formula	symmetry	case	functional	remark	result
trigonal Ni$_{2}$Al$_{3}$	P$\bar{3}$m1	diffusion of interstitial iodine, at the energy minimum I displaces one Al atom and sits on its lattice site	PBEsol on rescaled r²SCAN geometries	not checked against measurements; the lowest interstitial has a host atom off its site, which may take a high barrier to reach; in the undisturbed crystal it would dissolve less, bind to vacancies much more strongly and perhaps move faster; reaching this path from the most stable site may cost more	E$_{m}$ (3D diffusion, without ZPE) 1.24 eV; 3D diffusion barrier with r2SCAN zero-point correction 1.23 eV
hexagonal zirconium diboride	P6/mmm	diffusion of interstitial oxygen	r²SCAN+rVV10 on rescaled r²SCAN geometries	not checked against measurements	E$_{m}$ (3D diffusion, without ZPE) 1.17 eV; 3D diffusion barrier with r2SCAN zero-point correction 1.13 eV
HfN	Fm-3m	P migration by the interstitial mechanism, at rest P takes a site of N and pushes that atom out	r²SCAN+rVV10 on rescaled r²SCAN geometries	not checked against measurements; the small cell strains the interstitial, raising its energy; the small cell strains the saddle, raising its energy	E$_{m}$ (3D diffusion, without ZPE) 3.24 eV; 3D diffusion barrier with r2SCAN zero-point correction 3.21 eV
cubic Mo$_{3}$Al	Pm$\bar{3}$n	diffusion of interstitial helium	PBEsol on rescaled r²SCAN geometries	not checked against measurements	E$_{m}$ (3D diffusion, without ZPE) 0.24 eV; 3D diffusion barrier with r2SCAN zero-point correction 0.23 eV
orthorhombic dinickel silicide	Pnma	diffusion of interstitial boron	PBEsol on rescaled r²SCAN geometries	not checked against measurements; reaching this path from the most stable site may cost more	E$_{m}$ (3D diffusion, without ZPE) 1.04 eV; 3D diffusion barrier with r2SCAN zero-point correction 1.00 eV
cubic cobalt monosilicide	P2$_{1}$3	diffusion of interstitial nitrogen	RPBE on rescaled r²SCAN geometries	not checked against measurements	E$_{m}$ (3D diffusion, without ZPE) 0.91 eV; 3D diffusion barrier with r2SCAN zero-point correction 0.85 eV
orthorhombic titanium disilicide	Cmcm	diffusion of interstitial bromine, at the energy minimum Br displaces one Si atom and sits on its lattice site	r²SCAN+rVV10 on rescaled r²SCAN geometries	not checked against measurements; the lowest interstitial has a host atom off its site, which may take a high barrier to reach; the small cell strains the saddle, raising its energy; the barrier for three-dimensional diffusion is at rougher settings; one hop wasn't confirmed by a DFT saddle, so a barrier may be higher; a lower path may have been missed; reaching this path from the most stable site may cost more	E$_{m}$ (3D diffusion, without ZPE) 2.12 eV; 3D diffusion barrier with r2SCAN zero-point correction 2.12 eV
hexagonal ruthenium	P6$_{3}$/mmc	diffusion of interstitial argon	RPBE on rescaled r²SCAN geometries	not checked against measurements; the small cell strains the interstitial, raising its energy; the small cell strains the saddle, raising its energy	E$_{m}$ (3D diffusion, without ZPE) 0.95 eV; 3D diffusion barrier with r2SCAN zero-point correction 0.92 eV
cubic palladium	Fm$\bar{3}$m	diffusion of interstitial fluorine	PBEsol on rescaled r²SCAN geometries	not checked against measurements; run without spin, though r2SCAN would give the crystal moments	E$_{m}$ (3D diffusion, without ZPE) 0.33 eV; 3D diffusion barrier with r2SCAN zero-point correction 0.32 eV
orthorhombic iridium monosilicide	Pnma	diffusion of interstitial bromine, at the energy minimum Br displaces one Si atom and sits on its lattice site	RPBE on rescaled r²SCAN geometries	not checked against measurements; the lowest interstitial has a host atom off its site, which may take a high barrier to reach; the small cell strains the interstitial, raising its energy; the small cell strains the saddle, raising its energy	E$_{m}$ (3D diffusion, without ZPE) 1.53 eV; 3D diffusion barrier with r2SCAN zero-point correction 1.53 eV
hexagonal tungsten carbide	P$\bar{6}$m2	diffusion of interstitial bromine, at the energy minimum Br displaces one C atom and sits on its lattice site	PBEsol on rescaled r²SCAN geometries	not checked against measurements; the small cell strains the interstitial, raising its energy; the small cell strains the saddle, raising its energy; a lower path may have been missed	E$_{m}$ (3D diffusion, without ZPE) 6.35 eV; 3D diffusion barrier with r2SCAN zero-point correction 6.34 eV
hexagonal tantalum nitride	P$\bar{6}$2m	diffusion of interstitial sulfur, at the energy minimum S displaces one N atom and sits on its lattice site	PBEsol on rescaled r²SCAN geometries	not checked against measurements; the small cell strains the interstitial, raising its energy; the small cell strains the saddle, raising its energy; a lower path may have been missed	E$_{m}$ (3D diffusion, without ZPE) 5.19 eV; 3D diffusion barrier with r2SCAN zero-point correction 5.17 eV
cubic nickel disilicide	Fm$\bar{3}$m	diffusion of interstitial nitrogen	r²SCAN+rVV10 on rescaled r²SCAN geometries	not checked against measurements	E$_{m}$ (3D diffusion, without ZPE) 0.38 eV; 3D diffusion barrier with r2SCAN zero-point correction 0.35 eV
cubic purple plague	Fm$\bar{3}$m	diffusion of interstitial helium, pathway passes through substitutional He on the Al site, with the Al atom kicked out	RPBE on rescaled r²SCAN geometries	not checked against measurements	E$_{m}$ (3D diffusion, without ZPE) 2.18 eV; 3D diffusion barrier with r2SCAN zero-point correction 2.15 eV
V2N	P-31m	B migration by the interstitial mechanism	PBEsol on rescaled r²SCAN geometries	not checked against measurements; the lowest interstitial has a host atom off its site, which may take a high barrier to reach; in the undisturbed crystal it would dissolve less, bind to vacancies more strongly and perhaps move faster	E$_{m}$ (3D diffusion, without ZPE) 2.88 eV; 3D diffusion barrier with r2SCAN zero-point correction 2.87 eV
HfB2	P6/mmm	C migration by the interstitial mechanism	r2SCAN meta-GGA	not checked against measurements	E$_{m}$ (3D diffusion, without ZPE) 2.21 eV; zero-point-corrected energy barrier to three-dimensional migration 2.16 eV